First-principles data

According to RPBE against the same structure, orthorhombic AlAsO$_4$ [Cmmm] (compare: structure) has an E − E$_{ref}$ (RPBE, ref: lower-energy structure in the trial report) of 144 meV per atom.

At the HSE06 level, monoclinic K$_2$S$_2$O$_7$ [C2/c] shows a calculated band-gap energy of 7.50 eV.